Simulation summary

| compound | symmetry | functional | remark | formation energy referenced to the R3m phases of MgS and MgTe [meV per atom] |
|---|---|---|---|---|
| Mg6Te5S | Pm | PBEsol+D3 | doubtful: it includes the strain energy of another functional's geometry | 21.01 |